{"compound": "Au4TiMg", "space_group": "P4/mmm, tetragonal", "system": "(101) slab, 12.7 Å film", "method": "r2SCAN", "surface formation energy [J m-2]": 1.51}